gaseous SnMe2Cl2, name: dichlorodimethyltin
functional: G0W0@ωB97X-D3(BJ)//ωB97X-D3(BJ)
remark: not checked against measurements
binding energy of occupied level 2 (counted from the highest, with levels of like energy grouped): 11.4 eV
binding energy of occupied level 3 (counted from the highest, with levels of like energy grouped): 11.6 eV
binding energy of occupied level 4 (counted from the highest, with levels of like energy grouped): 12.4 eV
binding energy of occupied level 5 (counted from the highest, with levels of like energy grouped): 12.8 eV
binding energy of occupied level 6 (counted from the highest, with levels of like energy grouped): 15.0 eV
binding energy of occupied level 7 (counted from the highest, with levels of like energy grouped): 16.3 eV

gaseous InCl3(thf), name: trichloro(tetrahydrofuran)indium
functional: G0W0@ωB97X-D3(BJ)//ωB97X-D3(BJ)
remark: not checked against measurements
binding energy of occupied level 2 (counted from the highest, with levels of like energy grouped): 11.6 eV
binding energy of occupied level 3 (counted from the highest, with levels of like energy grouped): 11.9 eV
binding energy of occupied level 4 (counted from the highest, with levels of like energy grouped): 12.4 eV
binding energy of occupied level 5 (counted from the highest, with levels of like energy grouped): 13.3 eV
binding energy of occupied level 6 (counted from the highest, with levels of like energy grouped): 13.3 eV
binding energy of occupied level 7 (counted from the highest, with levels of like energy grouped): 13.8 eV

gaseous ZnCl(OCH2CF3), name: chloro(2,2,2-trifluoroethoxo)zinc
functional: G0W0@ωB97X-D3(BJ)//ωB97X-D3(BJ)
remark: not checked against measurements
binding energy of occupied level 2 (counted from the highest, with levels of like energy grouped): 11.6 eV
binding energy of occupied level 3 (counted from the highest, with levels of like energy grouped): 11.9 eV
binding energy of occupied level 4 (counted from the highest, with levels of like energy grouped): 11.9 eV
binding energy of occupied level 5 (counted from the highest, with levels of like energy grouped): 13.3 eV
binding energy of occupied level 6 (counted from the highest, with levels of like energy grouped): 14.9 eV
binding energy of occupied level 7 (counted from the highest, with levels of like energy grouped): 15.6 eV

gaseous SnH3(NEt2), name: (diethylamido)trihydridotin
functional: G0W0@ωB97X-D3(BJ)//ωB97X-D3(BJ)
remark: not checked against measurements
binding energy of occupied level 2 (counted from the highest, with levels of like energy grouped): 11.1 eV
binding energy of occupied level 3 (counted from the highest, with levels of like energy grouped): 11.7 eV
binding energy of occupied level 4 (counted from the highest, with levels of like energy grouped): 11.8 eV
binding energy of occupied level 5 (counted from the highest, with levels of like energy grouped): 12.1 eV
binding energy of occupied level 6 (counted from the highest, with levels of like energy grouped): 12.6 eV
binding energy of occupied level 7 (counted from the highest, with levels of like energy grouped): 13.1 eV

gaseous ZnHCl, name: chlorohydridozinc
functional: G0W0@ωB97X-D3(BJ)//ωB97X-D3(BJ)
remark: not checked against measurements
binding energy of occupied level 2 (counted from the highest, with levels of like energy grouped): 12.0 eV
binding energy of occupied level 3 (counted from the highest, with levels of like energy grouped): 13.4 eV
binding energy of occupied level 4 (counted from the highest, with levels of like energy grouped): 18.3 eV
binding energy of occupied level 5 (counted from the highest, with levels of like energy grouped): 18.3 eV
binding energy of occupied level 6 (counted from the highest, with levels of like energy grouped): 24.4 eV

gaseous InCp, name: (cyclopentadienyl)indium
functional: G0W0@ωB97X-D3(BJ)//ωB97X-D3(BJ)
remark: not checked against measurements
binding energy of occupied level 2 (counted from the highest, with levels of like energy grouped): 9.0 eV
binding energy of occupied level 3 (counted from the highest, with levels of like energy grouped): 12.9 eV
binding energy of occupied level 4 (counted from the highest, with levels of like energy grouped): 13.5 eV
binding energy of occupied level 5 (counted from the highest, with levels of like energy grouped): 13.8 eV
binding energy of occupied level 6 (counted from the highest, with levels of like energy grouped): 17.3 eV
binding energy of occupied level 7 (counted from the highest, with levels of like energy grouped): 17.8 eV

gaseous Mg(NH2)(OtBu), name: amido(tert-butoxo)magnesium
functional: G0W0@ωB97X-D3(BJ)//ωB97X-D3(BJ)
remark: not checked against measurements
binding energy of occupied level 2 (counted from the highest, with levels of like energy grouped): 9.5 eV
binding energy of occupied level 3 (counted from the highest, with levels of like energy grouped): 12.1 eV
binding energy of occupied level 4 (counted from the highest, with levels of like energy grouped): 12.4 eV
binding energy of occupied level 5 (counted from the highest, with levels of like energy grouped): 12.9 eV
binding energy of occupied level 6 (counted from the highest, with levels of like energy grouped): 13.1 eV
binding energy of occupied level 7 (counted from the highest, with levels of like energy grouped): 13.7 eV